We ran DFT-HSE06 on substitutional N on the O site in alpha-Al2O3 (charge +2, spin 1/2, about C1 symmetry, nucleus: Al with 5 O at 1.83 to 1.96 Å and 1 N at 2.11 Å, 2.11 Å from the atom with the most spin) (remark: the isotropic part lacks core polarization) and found that its isotropic ²⁷Al hyperfine coupling a is -15.8 MHz and its axial ²⁷Al hyperfine coupling b (A∥ = a + 2b) is 2.42 MHz. When a vacancy of N in wurtzite AlN in P63mc (charge +2, spin 1/2, about C3v symmetry, nucleus: Al with 3 N at 1.82 Å, 3.66 Å from the atom with the most spin) is calculated with DD-PBE0 on HSE06 geometries (remark: the isotropic part lacks core polarization), the isotropic ²⁷Al hyperfine coupling a is -8.35 MHz and the axial ²⁷Al hyperfine coupling b (A∥ = a + 2b) is 2.59 MHz. When a complex of a substitutional Al impurity and the Cr interstitial in Si (charge 0, spin 5/2, about C3v symmetry, nucleus: Al with 4 Si at 2.36 to 2.49 Å and 1 Cr at 2.51 Å, part of the defect, 2.51 Å from the atom with the most spin) is calculated with DD-PBE0 on HSE06 geometries (remark: the isotropic part lacks core polarization), the isotropic ²⁷Al hyperfine coupling a is -6.18 MHz and the axial ²⁷Al hyperfine coupling b (A∥ = a + 2b) is -0.16 MHz. When Al on Si's site next to a vacancy of O in α-quartz SiO2 in P3221 (charge 0, spin 1/2, about C1 symmetry, nucleus: Al with 3 O at 1.67 to 1.69 Å, part of the defect, 3.09 Å from the atom with the most spin) is calculated with r2SCAN on HSE06 geometries (remark: this charge is never the stable one; the isotropic part lacks core polarization), the isotropic ²⁷Al hyperfine coupling a is 62.4 MHz and the axial ²⁷Al hyperfine coupling b (A∥ = a + 2b) is 7.44 MHz.